| crystal | symmetry | method | energy of formation [eV/atom] |
|---|---|---|---|
| Pd2NiIn4 | R-3m, no. 166 | DFT-PBEsol | -0.2 |